{"formula": "Cu₇Mg₆", "sg": "R-3m", "xc": "r2SCAN", "Fermi-level DOS projected onto Cu 3d orbitals (per eV per Cu atom)": 0.086}
{"formula": "Sc₄As₂PS", "sg": "P2/m", "xc": "r2SCAN", "interband ε2 at 0.5 eV": 1.8, "interband ε2 at 0.75 eV": 0.91, "interband ε2 at 1 eV": 2.7, "interband ε2 at 1.25 eV": 5.7, "interband ε2 at 1.5 eV": 7.4, "interband ε2 at 2 eV": 8.7}
{"formula": "Ga₄InIr₃Sr₂", "sg": "P-4m2", "case": "recoil-free γ-ray resonance absorption by iridium-193", "xc": "r2SCAN", "site-averaged isomer shift δIS (rel. to Ir metal) [mm/s]": 0.66}
{"formula": "GaIr₂TiCa", "sg": "I-4m2", "xc": "r2SCAN", "ωp [eV]": 3.30, "rms band velocity at the Fermi level [×10⁵ m/s]": 3.86, "product of resistivity and mean free path [×10⁻¹⁶ Ω m²]": 18.7, "smallest principal plasma frequency [eV]": 3.16, "maximum Drude plasma frequency [eV]": 3.36, "electrical resistivity times electron mean free path (ρ·λ) for transport along the best axis [×10⁻¹⁶ Ω m²]": 18.6}
{"formula": "ZnInAlO4", "sg": "Cmcm", "xc": "r2SCAN", "44 component of the elastic stiffness tensor in Voigt notation [GPa]": 81.1, "55 component of the elastic stiffness tensor in Voigt notation [GPa]": 36.7, "66 component of the elastic stiffness tensor in Voigt notation [GPa]": 56.5}
{"formula": "CsEuCr2O8", "sg": "P-3m1", "xc": "r2SCAN", "electron occupation of the 3d subshell per chromium atom": 3.9, "occupied Cr 3d band center relative to the valence band maximum [eV]": -3.75, "electron occupation of the 2p subshell per oxygen atom": 4.7, "occupied O 2p band center relative to the valence band maximum [eV]": -2.16}
{"formula": "Ru₅CoHf₂B₂", "sg": "P4/mbm", "xc": "r2SCAN", "net magnetic moment μ [μB per atom]": 0.31}
{"formula": "ZrKCs₂F₆", "sg": "R-3", "xc": "r2SCAN", "energy above the convex hull [meV/atom]": 42, "atomisation energy per atom [eV/atom]": 4.64, "theoretical density [g/cc]": 4.18}